Computed values

amorphous Ga-Zn oxide (Ga:Zn = 5:1), 60 Ga atoms, defect-free, quenched sample 7 by LAK on r2SCAN geometries (remark: such values missed their lab check; a learned potential made the glass) -> mean absolute C_Q(⁷¹Ga) (all sites) 16.9 MHz, magnitude of the ⁷¹Ga quadrupole coupling constant C_Q averaged over the 41 atoms with 4 O nearest neighbors 16.3 MHz, magnitude of the ⁷¹Ga quadrupole coupling constant C_Q averaged over the 16 atoms with 5 O nearest neighbors 17.4 MHz, magnitude of the ⁷¹Ga quadrupole coupling constant C_Q averaged over the 3 atoms with 6 O nearest neighbors 22.1 MHz